Computed values

At the SevenNet-0 (machine-learned potential) level, SmIrAl6 [#123] (remark: not the ground state) shows a shear modulus (Hill average) of 24.00 GPa, a Young's modulus (Hill average) of 66.35 GPa, an elastic constant C11 of 135.4 GPa, an elastic constant C12 of 67.67 GPa, an elastic constant C13 of 78.96 GPa and an elastic constant C33 of 124.0 GPa. At the DFT (LDA) level, AgInSn [#160] shows a density of states within about 0.2 eV of the Fermi level of 0.445 states/eV per atom and a mean Fermi velocity of 10.14 10⁵ m/s. At the DFT-PBEsol level, In3SnBi [#11] shows a lattice constant a of 4.845 Å, a lattice constant b of 4.878 Å, a lattice constant c of 11.71 Å, a density of 8.220 g/cm³, a mean distance to the nearest neighbour of 3.196 Å and a β of the conventional cell of 101.2 °. According to mTASK, uranium arsenide [#194] (starting from the wurtzite structure) has a theoretical band gap of 0.00 eV. When UAs (Fm-3m) is measured, the band gap is 0 eV (a metal, no gap). According to r²SCAN+D3(BJ), RuBi4Br2 [#87] (biaxially strained by +1% in the (110) plane) (remark: doubtful: the cells may differ in a second way, such as a distortion that only some of them made, so their differences needn't come from the stated change) has a hole mass (harmonic mean over directions) of 2.675 m_e, an energy relative to the unstrained cell of 0.224 meV/atom and a mean in-plane stress, positive in tension of 0.259 GPa. According to optPBE-vdW, YBiO2Te [#11] has a theoretical smallest direct gap of 1.675 eV. At the DFT-r2SCAN level, Cd4Cu2S5O [#12] (remark: doubtful: it relaxed to a cell whose proportions differ from the given one's by over 8%) shows a volume of 18.7 Å³ per atom. According to PET-OMAD-S (machine-learned potential), PtAu4Cu3 [Pmmm] has a formation energy of -0.04 eV per atom. According to PBEsol+DMFT, Hf2NbSe2Te4 [#156] (biaxially strained by +3% in the (0001) plane) has a largest lasting moment of a d shell in the paramagnet of 0.338 μB, a largest instantaneous moment of a d shell of 1.799 μB and a mass enhancement of the quasiparticles of 1.200. At the HSE06+BSE level, Al5Ga3N8 [#21] (-0.75% uniaxial strain parallel to [100]) shows a refractive index at 589 nm with excitons of 2.375. According to DFT-r2SCAN, RbSc5Te8 [#12] (+2% uniaxial strain parallel to [100]) has a longest distance from Rb to its first shell of neighbours of 4.231 Å and a mean transverse strain of -0.486 %. According to GFN1-xTB (tight binding), NbMoSe4 [Pm] (remark: without LO-TO splitting) has a highest zone-center phonon of 283 cm⁻¹.